Calculated properties

- (0001) face of ruthenium with atomic oxygen adsorbed in one of every four hcp hollows (2×2 periodicity), reaction Ru(EtCp)2 → C14H17Ru* + H* (by C-H scission, on the surface's metal atoms; Ru(EtCp)2 = bis(ethylcyclopentadienyl)ruthenium) at a full inhibitor layer of aniline (bound by aniline → C6H6N* + ½ H2; 4.0 per nm²), cell footprint 1.76 nm²: r2SCAN+rVV10 Bader charge of the reacting C atom at the transition state -0.15 e, Bader charge of the reacting H atom at the transition state -0.05 e
- bare molybdenum(110), reaction Mo(cht)(CO)3 → Mo(cht)(CO)2* + CO* (Mo(cht)(CO)3 = tricarbonyl(cycloheptatriene)molybdenum) at a full inhibitor layer of acetic acid (bound by AcOH → C2H3O* + O* + ½ H2; 3.9 per nm²), less one molecule per cell,, cell footprint 1.54 nm²: r2SCAN+rVV10 Bader charge of the reacting C atom at the transition state -0.13 e